Simulation summary

crystal, symmetry, system, method, E(ε) − E(0) [meV/atom], average of the two in-plane principal stresses (tension taken as positive) [GPa]
Ag5CuSn2, Pmm2, -3% equibiaxial strain in (100), GGA-PBE, 11.46, -3.530